Formula & Symmetry & Method & Result & measured \\
\hline
TaS2Cl2 & C2/m & r²SCAN+rVV10 & density ρ 4.17 g/cc; decomposition energy (negative if stable) 140 meV per atom; cohesive energy 4.54 eV per atom & - \\
K2PdAs2 & Cmcm & r²SCAN+rVV10 & density ρ 4.05 g/cc; decomposition energy (negative if stable) -69 meV per atom; cohesive energy 3.09 eV per atom & - \\
Rb2AlBO4 & F-43m & r²SCAN & density ρ 4.35 g/cc; cohesive energy 5.35 eV per atom & - \\
ScBeAlC2 & P21/m & r²SCAN & density ρ 3.34 g/cc; cohesive energy 5.83 eV per atom & - \\
ZnBeS2 & Pna21 & r²SCAN & density ρ 3.42 g/cc; decomposition energy (negative if stable) 14 meV per atom; cohesive energy 3.88 eV per atom & - \\
ZnCl2 & P42/nmc & rev-vdW-DF2 & density ρ 3.12 g/cc; decomposition energy (negative if stable) -667 meV per atom & density = 3.09 g/cm³ (β, calculated from lattice parameters) \\
Ca5S3Cl4 & C2/m & r²SCAN & density ρ 2.22 g/cc; decomposition energy (negative if stable) 43 meV per atom; cohesive energy 4.60 eV per atom & - \\
ordered Sr0.5Ca0.5O2 & C2 & r²SCAN & density ρ 3.94 g/cc; decomposition energy (negative if stable) 12 meV per atom; cohesive energy 4.66 eV per atom & - \\